DFT results

Q: What does r2SCAN+rVV10 give for a W atom (bonded to 5 Cl, and to 2 Mo of the surface) of intact adsorbed WCl5 on bare Mo(110) (coverage 0.89 per nm²) (remark: at best metastable, as a reacted form is lower)?
A: The shortest W–Cl bond length is 2.39 Å, the maximum W–Cl bond length is 2.55 Å, the W–Mo bond length to the surface is 2.59 Å and the height along the surface normal, measured from the adsorbate-free slab's topmost heavy atom is 2.2 Å.

Q: What does r2SCAN+rVV10 give for a W atom (in Cl4W; bonded to 4 Cl, and to 4 W of the surface) of reacted WCl6 (split into Cl4W (on W) and 2 × Cl (on W)) on pristine W(110) (adsorbed at a surface density of 0.88 × 10¹⁴ per cm²) (remark: other products may be lower)?
A: The shortest W–Cl bond length is 2.38 Å, the maximum W–Cl bond length is 2.59 Å, the shortest bond length W-W (to the surface) is 2.57 Å, the longest bond length W-W (to the surface) is 3.05 Å and the height along the surface normal, measured from the adsorbate-free slab's topmost heavy atom is 2.1 Å.

Task: estimate the r2SCAN+rVV10 result for a W atom (bonded to 5 Cl, and to 4 Al of the surface) of intact adsorbed WCl5 on pristine Al(111) (adsorbed at a surface density of 0.91 × 10¹⁴ per cm²) (remark: may be in another magnetic state).
Answer: shortest W–Cl bond length 2.36 Å, maximum W–Cl bond length 2.59 Å, smallest r(W–Al) to a substrate atom 2.59 Å, longest adsorbate–surface W–Al bond 3.08 Å and height along the surface normal, measured from the adsorbate-free slab's topmost heavy atom 2.3 Å